Computed values

perovskite InCrO3 | r2SCAN+U | ρ 6.78 g/cm³ | decomposition energy (negative if stable) 39 meV atom⁻¹
K4LiNb3O10 in Cm | r2SCAN meta-GGA | ρ 3.33 g/cm³ | cohesion energy 5.47 eV/atom
KAlSn in P4/nmm | r2SCAN meta-GGA | ρ 3.41 g/cm³ | decomposition energy (negative if stable) 19 meV atom⁻¹ | cohesion energy 2.80 eV/atom | density of states at the Fermi energy 0.19 per eV per atom
CaLuReO6 in P2 | r2SCAN meta-GGA | ρ 5.99 g/cm³ | cohesion energy 6.07 eV/atom
Na3LiBe2F8 in C2/c | r2SCAN meta-GGA | ρ 2.77 g/cm³ | decomposition energy (negative if stable) 6 meV atom⁻¹ | cohesion energy 4.66 eV/atom
Ra2P2Se6 in P21/c | r2SCAN+rVV10 | ρ 5.55 g/cm³ | decomposition energy (negative if stable) -69 meV atom⁻¹ | cohesion energy 3.85 eV/atom
SrNiZnSi2 in I-4m2 | DFT (PBEsol) | ρ 5.26 g/cm³ | density of states at the Fermi energy 0.39 per eV per atom
CaYSe2 in P4/mmm | r2SCAN meta-GGA | ρ 4.83 g/cm³ | decomposition energy (negative if stable) 20 meV atom⁻¹ | cohesion energy 4.96 eV/atom | density of states at the Fermi energy 0.29 per eV per atom
Sr6HgRe12O48 in P222 | r2SCAN meta-GGA | ρ 4.66 g/cm³ | decomposition energy (negative if stable) 3 meV atom⁻¹ | cohesion energy 5.72 eV/atom
RbAsH2 in Pc | r2SCAN meta-GGA | ρ 3.16 g/cm³ | cohesion energy 2.37 eV/atom
NaLiTe in Pnma | r2SCAN+rVV10 | ρ 3.62 g/cm³ | decomposition energy (negative if stable) -25 meV atom⁻¹ | cohesion energy 2.92 eV/atom
Tl2ICl in P4/mmm | r2SCAN+rVV10 | ρ 7.45 g/cm³ | decomposition energy (negative if stable) 21 meV atom⁻¹ | cohesion energy 2.82 eV/atom